According to r²SCAN, a Ga atom (bonded to 5 O; 3.83 Å from the defect) at an O vacancy holding one H (charge +1; as H on metal; the missing O was bonded to 3 In; nearest metals In at 1.9 Å, In at 2.2 Å, In at 2.3 Å, Ga at 2.9 Å and Ga at 3.5 Å) in amorphous phase of InGaZnO4 (3 K/ps quench) (remark: such values missed their lab check; a learned potential made the glass) has a C_Q(⁷¹Ga) of 5.0 MHz and an asymmetry parameter of the nuclear quadrupole interaction of 0.22.
At the LAK on r²SCAN geometries level, a Ga atom (bonded to 5 O; 3.68 Å from the defect) at an O vacancy holding one H (charge -1; as H on metal; the missing O was bonded to 1 Ga and 3 Zn; nearest metals Ga at 1.6 Å, Zn at 1.6 Å, Ga at 2.0 Å, Ga at 3.2 Å and Ga at 3.3 Å) in amorphous In-Ga-Zn oxide (In:Ga:Zn = 1:3:2) (remark: such values missed their lab check; a learned potential made the glass; it may ionize in a larger cell; metals trap two of the electrons, and in HSE06 such forms are almost never as stable as charge +1) shows a C_Q(⁷¹Ga) of 35.8 MHz.
At the HSE06 on r²SCAN geometries level, a Ga atom (neighbours O at 1.87, 1.89 and 1.90 Å; H at 1.55 Å; nearest metal In at 3.02 Å; 1.55 Å from the defect) at interstitial H (charge -1; as H on metal; nearest metals Ga at 1.5 Å, In at 3.0 Å, In at 3.0 Å, Ga at 3.1 Å and Ga at 3.2 Å) in amorphous In-Ga mixed oxide with a molar In-to-Ga ratio of 1:2 (remark: such values missed their lab check; a learned potential made the glass; usually not the lowest form at this charge; the sign means little, as η is near 1) shows a C_Q(⁷¹Ga) of 25.4 MHz and an asymmetry parameter of the nuclear quadrupole interaction of 0.94.
According to HSE06 on r²SCAN geometries, a Ga atom (bonded to 4 O; to 5 O without the defect; 3.38 Å from the defect) at an O vacancy (charge 0; the missing O was bonded to 4 Ga; nearest metals Ga at 1.4 Å, Ga at 2.0 Å, Ga at 2.1 Å, Ga at 2.2 Å and Ga at 3.4 Å) in amorphous-phase Ga2O3 (remark: such values missed their lab check; a learned potential made the glass) has a C_Q(⁷¹Ga) of -21.0 MHz.
At the LAK on r²SCAN geometries level, a Ga atom (bonded to 4 O at 1.84 to 1.90 Å) in non-crystalline In–Ga–Zn oxide with [In]:[Ga]:[Zn] = 1:3:6 (melt-quench model no. 2, without defects) (remark: such values missed their lab check; a learned potential made the glass) shows a C_Q(⁷¹Ga) of 13.7 MHz.
At the LAK on r²SCAN geometries level, a Ga atom (bonded to 5 O; 3.32 Å from the defect) at interstitial H (charge +1; as a hydroxyl; nearest metals Ga at 2.5 Å, Ga at 2.5 Å, In at 2.6 Å, Ga at 2.9 Å and Ga at 3.3 Å) in non-crystalline In–Ga–Zn oxide with [In]:[Ga]:[Zn] = 1:2:1 (remark: such values missed their lab check; a learned potential made the glass) shows a C_Q(⁷¹Ga) of 8.6 MHz.
At the LAK on r²SCAN geometries level, a Ga atom (bonded to 4 O; 3.77 Å from the defect) at interstitial H (charge +1; as a hydroxyl; nearest metals Zn at 2.3 Å, Zn at 2.4 Å, Zn at 2.5 Å, Zn at 2.8 Å and Zn at 3.2 Å) in amorphous Ga-Zn mixed oxide with a molar Ga-to-Zn ratio of 1:1 (remark: such values missed their lab check; a learned potential made the glass) shows a C_Q(⁷¹Ga) of 17.1 MHz.
According to LAK on r²SCAN geometries, a Ga atom (bonded to 4 O; 3.93 Å from the defect) at an O vacancy (charge 0; the missing O was bonded to 1 In and 2 Ga; nearest metals In at 1.5 Å, Ga at 1.8 Å, Ga at 2.5 Å, Ga at 3.4 Å and Ga at 3.7 Å) in amorphous In-Ga oxide (In:Ga = 1:5) (remark: such values missed their lab check; a learned potential made the glass; the sign means little, as η is near 1) has a C_Q(⁷¹Ga) of -27.0 MHz.